DFT results

According to PBEsol0, monoclinic B2SbAs (Cm, #8) has a calculated Eg (direct) of 1.913 eV.

At the GW (G₀W₀@PBEsol) level, a nanosheet of ScGeBiTe4 (remark: doubtful: the step to a band edge, which was taken from another method's bands, may not hold here) shows a calculated Eg (direct) of 1.424 eV.